crystal	space group	functional	remark	mixing energy relative to K₃AuSe₂ and K₃AuS₂ in the R3̄c structure [meV per atom]
K6Au2Se3S	R3	HSE06	doubtful: it includes the strain energy of another functional's geometry	1.356